Computed values

At the LDA level, RuSrCs2O6 in No. 225 shows a softest optical mode frequency at q = 0 (negative if unstable) of 86.10 cm-1. According to HSE06, Bi3AuPt in No. 11 (at the lattice parameters of NiAuBi3) has a DOS within ~0.2 eV of EF of 0.357 states/eV per atom. According to PET-OMat-S (machine-learned potential), In4Ga3AlP8 in P-4m2 has a softest optical mode frequency at q = 0 (negative if unstable) of 42.64 cm-1, a mean phonon thermal conductivity κph at a temperature of 300 K of 34.09 W/m·K, a phonon thermal conductivity perpendicular to the c-axis at room temperature of 39.21 W/m·K, a phonon thermal conductivity along the c-axis at room temperature of 23.86 W/m·K and a mean phonon thermal conductivity κph at room temperature, excluding phonon-isotope scattering of 34.68 W/m·K. According to HSE06, SnCuYS3 in No. 11 has a calculated Eg (direct) of 2.325 eV and a hole effective mass mh* harmonically averaged over directions of 0.640 mₑ. At the LDA level, Hf3ZrPd2 in P4mm (remark: doubtful: it includes the strain energy of another functional's geometry) shows an enthalpy of formation of -0.51 eV/atom. According to MACE-MPA-0 (machine-learned potential), Be2HgCd2S5 in No. 160 has a B0 of 59 GPa. At the revTPSS level, SiSn in No. 156 shows a volume of 27.1 Å^3/atom. At the HSE06 level, Hg4MgSeTe4 in No. 44 shows a calculated Eg (direct) of 0.324 eV. According to HSE06, Ta2WNi in P4/mmm has a volume of 15.6 Å^3/atom. According to MS0, ZnCa in No. 123 (at the lattice parameters of EuZn) has a DOS within ~0.4 eV of EF of 0.646 states/eV per atom. At the r2SCAN+SOC level, In5N4P in R3m (at 20 GPa) shows a calculated VBM–CBM gap of 0.00 eV. At the CAM-B3LYP level, Cd2MgTe3 in No. 36 shows a calculated Eg (direct) of 4.575 eV. According to r2SCAN+rVV10, ZrTi5 in No. 189 has an enthalpy of formation of 0.03 eV/atom. At the SevenNet-0 (machine-learned potential) level, AlSr2O3H in No. 107 ((110) in-plane biaxial strain of +1.5%) shows a volume of 13.7 Å^3/atom. According to revTPSS, TaNTe in No. 166 has a DOS within ~0.2 eV of EF of 0.302 states/eV per atom. According to BEEF-vdW, Rb4ClBr3 in Pm-3m (+1.2% uniaxial strain along [110]) (remark: without LO-TO splitting) has a highest Γ-point phonon frequency of 95 cm-1. According to AM05, AlGaB2P4 in No. 38 ((001) in-plane biaxial strain of -3%) has a calculated Eg (direct) of 0.672 eV. According to r2SCAN, Al3InP2As2 in No. 38 has a calculated VBM–CBM gap of 1.31 eV. At the PBEsol level, Y4ScAlN6 in C2/m (remark: doubtful: the gap is so narrow that the bands may be inverted) shows a hole effective mass mh* harmonically averaged over directions of 0.406 mₑ. According to PBEsol, GaInZnTe2S2 in No. 1 has a highest zone-center phonon frequency of the computed cell of 318.3 cm-1, a ΔE_mix vs. I-4 ZnInGaTe4 and I-4 ZnInGaS4 of 20.28 meV per atom and a hole effective mass mh* harmonically averaged over directions of 0.220 mₑ. According to SOGGA, Cu2GeTe3 in No. 157 has a volume of 26.0 Å^3/atom. According to HSE06, BaO2 in Cmcm (remark: doubtful: it relaxed to a cell whose proportions differ from the given one's by over 8%) has a calculated Eg (direct) of 4.346 eV. According to SOGGA11, MoTa3N4 in No. 187 has a DOS within ~0.2 eV of EF of 0.376 states/eV per atom. At the HSE06 level, VCu2LiSe4 in No. 111 shows an enthalpy of formation of -0.78 eV/atom. According to r2SCAN, AlInNSb in No. 17 (remark: doubtful: it relaxed to a cell whose proportions differ from the given one's by over 8%) has an enthalpy of formation of -0.10 eV/atom. According to PBEsol+U, YCuSrSe3 in No. 11 has a calculated Eg (direct) of 0.862 eV. According to PBEsol, Ti3HfO8 in No. 10 has a softest optical mode frequency at q = 0 (negative if unstable) of -109.0 cm-1. According to LDA, CuMgP in No. 129 has a calculated VBM–CBM gap of 0.00 eV. According to r2SCAN, ScYO3 in No. 161 has an enthalpy of formation of -3.85 eV/atom. At the r2SCAN level, InAlPAs in Pmm2 (-0.75% uniaxial strain along [001]) (remark: without LO-TO splitting) shows a highest Γ-point phonon frequency of 412 cm-1. At the LDA level, Cr2LaGe2C in No. 123 shows a magnetic moment of 0.48 Bohr magnetons per atom. At the r2SCAN level, Fe2Si in No. 164 (remark: doubtful) shows a volume of 10.6 Å^3/atom.